DFT results

DFT-r2SCAN gives V_O near the Al2O3/GaAs(001) interface (Ga-terminated GaAs) (0.1 Å into the amorphous Al2O3 from interface 2, the lower cation-terminated (001) face of GaAs against Al2O3, at a site bonded to 1 Al + 2 Ga) (remark: one site in one model; a metastable level in HSE06; a lower structure may be missing; the same calculation in HSE06 missed its lab check) an energy of the +2/+1 transition level relative to the valence-band edge of GaAs of 0.45 eV. TASK gives a •As≡Ga3 dangling bond with an added F, near the interface of HfO2 on GaAs(110) (0.9 Å into GaAs from interface 1 (top (110) face of GaAs, in contact with HfO2)) (remark: one site in one model; one charge is only metastable; a lower structure may be missing; the passivant doesn't stay bonded at the defect; the defect moves or rebonds away from this site; the same calculation in HSE06 missed its lab check) an energy of the -1/-2 transition level relative to the valence-band edge of GaAs of -0.37 eV.